r²SCAN run on beta-Si3N4, V_N-mediated As_N diffusion, path: the lowest for long-range travel along one line, charge +1 (remark: not checked against measurements) finished: migration energy E_m at ΔV/V_0 = -1.5% (hydrostatic) = 4.935 eV, migration energy E_m at ΔV/V_0 = +1.5% (hydrostatic) = 4.825 eV, diffusion barrier at +2% equibiaxial strain in the (001) plane = 4.759 eV, minimum hopping barrier among orientations at ε = -1% under uniaxial stress σ ∥ [100] = 4.937 eV, minimum hopping barrier among orientations at ε = +1% under uniaxial stress σ ∥ [100] = 4.966 eV
r²SCAN run on 4H-SiC (space group P63mc, hexagonal), Mo_i diffusion, path: the lowest for long-range travel within one plane, charge +1 (remark: a rival form or path lies close; the supercell may bias an open shell's anisotropy; not checked against measurements) finished: migration energy E_m at ΔV/V_0 = -1.5% (hydrostatic) = 3.361 eV, migration energy E_m at ΔV/V_0 = +1.5% (hydrostatic) = 3.162 eV, diffusion barrier at -2% equibiaxial strain in the (001) plane = 3.264 eV, diffusion barrier at +2% equibiaxial strain in the (001) plane = 3.221 eV, minimum hopping barrier among orientations at ε = -1% under uniaxial stress σ ∥ [100] = 3.208 eV, minimum hopping barrier among orientations at ε = +1% under uniaxial stress σ ∥ [100] = 3.198 eV
r²SCAN run on wurtzite GaN (space group P63mc, hexagonal), V_Ga-mediated Mg_Ga diffusion, path: the lowest for long-range travel within one plane, charge -4 (remark: the pair may not be bound; a rival form or path lies close; not checked against measurements) finished: migration energy E_m at ΔV/V_0 = -1.5% (hydrostatic) = 2.154 eV, migration energy E_m at ΔV/V_0 = +1.5% (hydrostatic) = 2.242 eV, diffusion barrier at -2% equibiaxial strain in the (001) plane = 2.083 eV, diffusion barrier at +2% equibiaxial strain in the (001) plane = 2.301 eV, minimum hopping barrier among orientations at ε = -1% under uniaxial stress σ ∥ [100] = 2.076 eV, minimum hopping barrier among orientations at ε = +1% under uniaxial stress σ ∥ [100] = 2.145 eV
r²SCAN run on monoclinic HfO2 (space group P21/c, monoclinic), V_Hf-mediated Sn_Hf diffusion, path: the lowest for long-range travel along one line, charge -4 (remark: a rival form or path lies close; not checked against measurements) finished: migration energy E_m at ΔV/V_0 = -1.5% (hydrostatic) = 2.837 eV, migration energy E_m at ΔV/V_0 = +1.5% (hydrostatic) = 2.875 eV, diffusion barrier at -2% equibiaxial strain in the (001) plane = 3.383 eV, diffusion barrier at +2% equibiaxial strain in the (001) plane = 2.356 eV, E_m under [100] uniaxial stress at -1% strain = 2.960 eV, E_m under [100] uniaxial stress at +1% strain = 2.737 eV
PBEsol run on Ta (space group Im-3m), H migration by the interstitial mechanism, path: the lowest for long-range travel (remark: this method missed its lab check) finished: migration energy E_m at ΔV/V_0 = -1.5% (hydrostatic) = 0.186 eV, migration energy E_m at ΔV/V_0 = +1.5% (hydrostatic) = 0.182 eV, lowest migration barrier over all orientations under -2% biaxial strain in the (110) plane = 0.170 eV, lowest migration barrier over all orientations under +2% biaxial strain in the (110) plane = 0.120 eV, minimum hopping barrier among orientations at ε = -1% under uniaxial stress σ ∥ [100] = 0.176 eV, minimum hopping barrier among orientations at ε = +1% under uniaxial stress σ ∥ [100] = 0.165 eV
r²SCAN run on θ-Al2O3 (space group C2/m, monoclinic), Cl_i diffusion, path: the lowest for long-range travel along one line, charge -1 (remark: a rival form or path lies close; not checked against measurements) finished: migration energy E_m at ΔV/V_0 = -1.5% (hydrostatic) = 0.460 eV, migration energy E_m at ΔV/V_0 = +1.5% (hydrostatic) = 0.424 eV, diffusion barrier at -2% equibiaxial strain in the (001) plane = 0.889 eV, diffusion barrier at +2% equibiaxial strain in the (001) plane = 0.084 eV, E_m under [100] uniaxial stress at -1% strain = 0.627 eV, E_m under [100] uniaxial stress at +1% strain = 0.251 eV
PBEsol run on MnP-type NiSi, V_Si-mediated As_Si diffusion, path: the lowest for long-range travel along one line (remark: a rival form or path lies close; not checked against measurements) finished: migration energy E_m at ΔV/V_0 = -1.5% (hydrostatic) = 1.702 eV, migration energy E_m at ΔV/V_0 = +1.5% (hydrostatic) = 1.528 eV, diffusion barrier at -2% equibiaxial strain in the (001) plane = 1.734 eV, diffusion barrier at +2% equibiaxial strain in the (001) plane = 1.433 eV, E_m under [100] uniaxial stress at -1% strain = 1.671 eV, E_m under [100] uniaxial stress at +1% strain = 1.553 eV
r²SCAN run on Si2N2O (space group Cmc21), Zn migration by the interstitial mechanism, path: the lowest for long-range travel along one line, charge 0 (remark: not checked against measurements) finished: migration energy E_m at ΔV/V_0 = -1.5% (hydrostatic) = 0.487 eV, migration energy E_m at ΔV/V_0 = +1.5% (hydrostatic) = 0.453 eV, diffusion barrier at -2% equibiaxial strain in the (001) plane = 0.626 eV, diffusion barrier at +2% equibiaxial strain in the (001) plane = 0.380 eV, E_m under [100] uniaxial stress at -1% strain = 0.475 eV, E_m under [100] uniaxial stress at +1% strain = 0.466 eV
r²SCAN run on cubic Y2O3, V_Y-mediated B_Y diffusion, path: the lowest for long-range travel, charge -3 (remark: a rival form or path lies close; not checked against measurements) finished: migration energy E_m at ΔV/V_0 = -1.5% (hydrostatic) = 2.637 eV, migration energy E_m at ΔV/V_0 = +1.5% (hydrostatic) = 2.521 eV, lowest migration barrier over all orientations under -2% biaxial strain in the (001) plane = 2.520 eV, lowest migration barrier over all orientations under +2% biaxial strain in the (001) plane = 2.207 eV, minimum hopping barrier among orientations at ε = -1% under uniaxial stress σ ∥ [110] = 2.601 eV, minimum hopping barrier among orientations at ε = +1% under uniaxial stress σ ∥ [110] = 2.485 eV
PBEsol run on Rh (space group Fm-3m, cubic), V_Rh-mediated Au_Rh diffusion, path: the lowest for long-range travel (remark: this method missed its lab check) finished: migration energy E_m at ΔV/V_0 = -1.5% (hydrostatic) = 2.135 eV, migration energy E_m at ΔV/V_0 = +1.5% (hydrostatic) = 1.979 eV, lowest migration barrier over all orientations under -2% biaxial strain in the (111) plane = 2.129 eV, lowest migration barrier over all orientations under +2% biaxial strain in the (111) plane = 1.856 eV, minimum hopping barrier among orientations at ε = -1% under uniaxial stress σ ∥ [100] = 2.009 eV, minimum hopping barrier among orientations at ε = +1% under uniaxial stress σ ∥ [100] = 1.927 eV
r²SCAN run on bixbyite In2O3 (space group Ia-3), Hf migration by the vacancy mechanism, path: the lowest for long-range travel, on In's site, paired with a vacancy of In, charge -2 (remark: a rival form or path lies close; not checked against measurements) finished: migration energy E_m at ΔV/V_0 = -1.5% (hydrostatic) = 2.919 eV, migration energy E_m at ΔV/V_0 = +1.5% (hydrostatic) = 2.988 eV, lowest migration barrier over all orientations under -2% biaxial strain in the (001) plane = 2.658 eV, lowest migration barrier over all orientations under +2% biaxial strain in the (001) plane = 2.715 eV, minimum hopping barrier among orientations at ε = -1% under uniaxial stress σ ∥ [110] = 2.892 eV, minimum hopping barrier among orientations at ε = +1% under uniaxial stress σ ∥ [110] = 2.921 eV
PBEsol run on theta-TaN, V_N-mediated O_N diffusion, path: the lowest for long-range travel within one plane (remark: a rival form or path lies close; not checked against measurements) finished: migration energy E_m at ΔV/V_0 = -1.5% (hydrostatic) = 3.666 eV, migration energy E_m at ΔV/V_0 = +1.5% (hydrostatic) = 3.505 eV, diffusion barrier at -2% equibiaxial strain in the (001) plane = 3.773 eV, diffusion barrier at +2% equibiaxial strain in the (001) plane = 3.365 eV, minimum hopping barrier among orientations at ε = -1% under uniaxial stress σ ∥ [100] = 3.540 eV, minimum hopping barrier among orientations at ε = +1% under uniaxial stress σ ∥ [100] = 3.513 eV
r²SCAN run on monoclinic Ga2O3, V_O-mediated S_O diffusion, path: the lowest for long-range travel along one line, charge +2 (remark: a rival form or path lies close; not checked against measurements) finished: migration energy E_m at ΔV/V_0 = -1.5% (hydrostatic) = 1.892 eV, migration energy E_m at ΔV/V_0 = +1.5% (hydrostatic) = 2.088 eV, diffusion barrier at -2% equibiaxial strain in the (001) plane = 1.637 eV, diffusion barrier at +2% equibiaxial strain in the (001) plane = 2.393 eV, E_m under [100] uniaxial stress at -1% strain = 1.815 eV, E_m under [100] uniaxial stress at +1% strain = 2.173 eV
PBEsol run on Ag (space group Fm-3m), Ni migration by the vacancy mechanism, path: the lowest for long-range travel, on Ag's site, paired with a vacancy of Ag (remark: a rival form or path lies close; this method missed its lab check) finished: migration energy E_m at ΔV/V_0 = -1.5% (hydrostatic) = 1.057 eV, migration energy E_m at ΔV/V_0 = +1.5% (hydrostatic) = 0.985 eV, lowest migration barrier over all orientations under -2% biaxial strain in the (111) plane = 1.038 eV, lowest migration barrier over all orientations under +2% biaxial strain in the (111) plane = 0.948 eV, minimum hopping barrier among orientations at ε = -1% under uniaxial stress σ ∥ [100] = 0.999 eV, minimum hopping barrier among orientations at ε = +1% under uniaxial stress σ ∥ [100] = 0.969 eV
r²SCAN run on wurtzite AlN (space group P63mc), Ga migration by the interstitial mechanism, path: the lowest for long-range travel within one plane, charge +1 (remark: a rival form or path lies close; not checked against measurements) finished: migration energy E_m at ΔV/V_0 = -1.5% (hydrostatic) = 0.370 eV, migration energy E_m at ΔV/V_0 = +1.5% (hydrostatic) = 0.302 eV, diffusion barrier at -2% equibiaxial strain in the (001) plane = 0.311 eV, diffusion barrier at +2% equibiaxial strain in the (001) plane = 0.361 eV, minimum hopping barrier among orientations at ε = -1% under uniaxial stress σ ∥ [100] = 0.334 eV, minimum hopping barrier among orientations at ε = +1% under uniaxial stress σ ∥ [100] = 0.383 eV
PBEsol run on Au (space group Fm-3m), Pt migration by the vacancy mechanism, path: the lowest for long-range travel, on Au's site, paired with a vacancy of Au (remark: a rival form or path lies close; this method missed its lab check) finished: migration energy E_m at ΔV/V_0 = -1.5% (hydrostatic) = 1.265 eV, migration energy E_m at ΔV/V_0 = +1.5% (hydrostatic) = 1.168 eV, lowest migration barrier over all orientations under -2% biaxial strain in the (111) plane = 1.224 eV, lowest migration barrier over all orientations under +2% biaxial strain in the (111) plane = 1.166 eV, minimum hopping barrier among orientations at ε = -1% under uniaxial stress σ ∥ [100] = 1.192 eV, minimum hopping barrier among orientations at ε = +1% under uniaxial stress σ ∥ [100] = 1.153 eV
PBEsol run on hcp Ru, V_Ru-mediated Ge_Ru diffusion, path: the lowest for long-range travel (remark: a rival form or path lies close; this method missed its lab check) finished: migration energy E_m at ΔV/V_0 = -1.5% (hydrostatic) = 2.195 eV, migration energy E_m at ΔV/V_0 = +1.5% (hydrostatic) = 2.062 eV, diffusion barrier at -2% equibiaxial strain in the (001) plane = 2.272 eV, diffusion barrier at +2% equibiaxial strain in the (001) plane = 1.943 eV, minimum hopping barrier among orientations at ε = -1% under uniaxial stress σ ∥ [100] = 2.073 eV, minimum hopping barrier among orientations at ε = +1% under uniaxial stress σ ∥ [100] = 2.060 eV
r²SCAN run on diamond cubic Si (space group Fd-3m), Ge migration by the interstitial mechanism, path: the lowest for long-range travel, charge 0 (remark: a rival form or path lies close; this method missed its lab check) finished: migration energy E_m at ΔV/V_0 = -1.5% (hydrostatic) = 0.452 eV, migration energy E_m at ΔV/V_0 = +1.5% (hydrostatic) = 0.416 eV, lowest migration barrier over all orientations under -2% biaxial strain in the (001) plane = 0.380 eV, lowest migration barrier over all orientations under +2% biaxial strain in the (001) plane = 0.366 eV, minimum hopping barrier among orientations at ε = -1% under uniaxial stress σ ∥ [110] = 0.452 eV, minimum hopping barrier among orientations at ε = +1% under uniaxial stress σ ∥ [110] = 0.448 eV
r²SCAN run on alpha-quartz SiO2 (space group P3221, trigonal), Pd_i diffusion, path: the lowest for long-range travel along one line, charge 0 (remark: a rival form or path lies close; not checked against measurements) finished: migration energy E_m at ΔV/V_0 = -1.5% (hydrostatic) = 0.062 eV, migration energy E_m at ΔV/V_0 = +1.5% (hydrostatic) = 0.050 eV, diffusion barrier at -2% equibiaxial strain in the (001) plane = 0.067 eV, diffusion barrier at +2% equibiaxial strain in the (001) plane = 0.068 eV, minimum hopping barrier among orientations at ε = -1% under uniaxial stress σ ∥ [100] = 0.057 eV, minimum hopping barrier among orientations at ε = +1% under uniaxial stress σ ∥ [100] = 0.044 eV
PBEsol run on Al (space group Fm-3m), Al migration by the vacancy mechanism, path: a nearest-neighbour hop (remark: this method missed its lab check) finished: migration energy E_m at ΔV/V_0 = -1.5% (hydrostatic) = 0.651 eV, migration energy E_m at ΔV/V_0 = +1.5% (hydrostatic) = 0.601 eV, lowest migration barrier over all orientations under -2% biaxial strain in the (111) plane = 0.656 eV, lowest migration barrier over all orientations under +2% biaxial strain in the (111) plane = 0.568 eV, minimum hopping barrier among orientations at ε = -1% under uniaxial stress σ ∥ [100] = 0.610 eV, minimum hopping barrier among orientations at ε = +1% under uniaxial stress σ ∥ [100] = 0.582 eV
PBEsol run on bcc W, V_W-mediated Al_W diffusion, path: the lowest for long-range travel (remark: this method missed its lab check) finished: migration energy E_m at ΔV/V_0 = -1.5% (hydrostatic) = 1.961 eV, migration energy E_m at ΔV/V_0 = +1.5% (hydrostatic) = 1.916 eV, lowest migration barrier over all orientations under -2% biaxial strain in the (110) plane = 1.847 eV, lowest migration barrier over all orientations under +2% biaxial strain in the (110) plane = 1.825 eV, minimum hopping barrier among orientations at ε = -1% under uniaxial stress σ ∥ [100] = 1.930 eV, minimum hopping barrier among orientations at ε = +1% under uniaxial stress σ ∥ [100] = 1.921 eV
r²SCAN run on MgO (space group Fm-3m, cubic), Ge_i diffusion, path: the lowest for long-range travel, charge +2 (remark: a rival form or path lies close; not checked against measurements) finished: migration energy E_m at ΔV/V_0 = -1.5% (hydrostatic) = 1.819 eV, migration energy E_m at ΔV/V_0 = +1.5% (hydrostatic) = 1.705 eV, lowest migration barrier over all orientations under -2% biaxial strain in the (001) plane = 1.573 eV, lowest migration barrier over all orientations under +2% biaxial strain in the (001) plane = 1.266 eV, minimum hopping barrier among orientations at ε = -1% under uniaxial stress σ ∥ [110] = 1.770 eV, minimum hopping barrier among orientations at ε = +1% under uniaxial stress σ ∥ [110] = 1.642 eV
r²SCAN run on C (space group Fd-3m, cubic), S_i diffusion, path: the lowest for long-range travel, charge 0 (remark: a rival form or path lies close; this method missed its lab check) finished: migration energy E_m at ΔV/V_0 = -1.5% (hydrostatic) = 4.064 eV, migration energy E_m at ΔV/V_0 = +1.5% (hydrostatic) = 3.951 eV, lowest migration barrier over all orientations under -2% biaxial strain in the (001) plane = 5.129 eV, lowest migration barrier over all orientations under +2% biaxial strain in the (001) plane = 4.251 eV, minimum hopping barrier among orientations at ε = -1% under uniaxial stress σ ∥ [110] = 4.113 eV, minimum hopping barrier among orientations at ε = +1% under uniaxial stress σ ∥ [110] = 3.946 eV